DFT results

[DFT (PBEsol)] zinc-blende GaAs (space group F-43m), interstitial Pt, neutral: radial distance R of the 3 nearest Ga atoms from Pt = 2.49 Å, radial distance R of the 3 nearest As atoms from Pt = 2.52 Å